First-principles data

r²SCAN+SOC gives electrons in Ba3Al3P5 (R-3c) a highest power factor over relaxation time (300 K) of 6.2 ×10¹⁰ W/(m K² s), a highest power factor over relaxation time (600 K) of 7.8 ×10¹⁰ W/(m K² s) and a highest power factor over relaxation time (900 K) of 8.8 ×10¹⁰ W/(m K² s).
r²SCAN+SOC gives mobile electrons in ZrPbO4 (I41md, #109) a highest power factor over relaxation time (300 K) of 2.2 ×10¹⁰ W/(m K² s), a highest power factor over relaxation time (600 K) of 6.1 ×10¹⁰ W/(m K² s) and a highest power factor over relaxation time (900 K) of 11 ×10¹⁰ W/(m K² s).
HSE06+SOC gives holes in Zr3O3N2 (Cm, #8) a highest power factor over relaxation time (300 K) of 22 ×10¹⁰ W/(m K² s), a highest power factor over relaxation time (600 K) of 28 ×10¹⁰ W/(m K² s) and a highest power factor over relaxation time (900 K) of 28 ×10¹⁰ W/(m K² s).
r²SCAN+SOC predicts that holes in copper indium sulfide (CuInS2) (Pna21, #33) (remark: The undoped crystal's own electrons and holes change the coefficient by 10 μV/K or more up to 10¹⁹ per cm³ at 600 K and up to 10²⁰ at 900 K, and the second set's often at heavier doping and lower temperature too. Those values, of which some even have their sign reversed, hang on the gap, and on giving electrons and holes the same relaxation time. r2SCAN usually makes a gap too narrow. HSE06 gives these bands a gap of 1.21 eV) has a highest power factor over relaxation time (300 K) of 10 ×10¹⁰ W/(m K² s), a highest power factor over relaxation time (600 K) of 27 ×10¹⁰ W/(m K² s) and a highest power factor over relaxation time (900 K) of 38 ×10¹⁰ W/(m K² s).
HSE06+SOC predicts that holes in YLa2SbO7 (Imma, #74) has a highest power factor over relaxation time (300 K) of 6.3 ×10¹⁰ W/(m K² s), a highest power factor over relaxation time (600 K) of 12 ×10¹⁰ W/(m K² s) and a highest power factor over relaxation time (900 K) of 15 ×10¹⁰ W/(m K² s).
HSE06+SOC predicts that mobile electrons in Sr2Ba2As2O (I4/mmm, #139) has a highest power factor over relaxation time (300 K) of 2.7 ×10¹⁰ W/(m K² s), a highest power factor over relaxation time (600 K) of 7.2 ×10¹⁰ W/(m K² s) and a highest power factor over relaxation time (900 K) of 12 ×10¹⁰ W/(m K² s).
HSE06+SOC predicts that holes in β-BaHfP2O8 (remark: The holes are so heavy that they may hop rather than move in bands, which the calculation assumes) has a highest power factor over relaxation time (300 K) of 19 ×10¹⁰ W/(m K² s), a highest power factor over relaxation time (600 K) of 23 ×10¹⁰ W/(m K² s) and a highest power factor over relaxation time (900 K) of 26 ×10¹⁰ W/(m K² s).
HSE06+SOC predicts that mobile electrons in BeSiAsP (Cc, #9) has a highest power factor over relaxation time (300 K) of 11 ×10¹⁰ W/(m K² s), a highest power factor over relaxation time (600 K) of 30 ×10¹⁰ W/(m K² s) and a highest power factor over relaxation time (900 K) of 56 ×10¹⁰ W/(m K² s).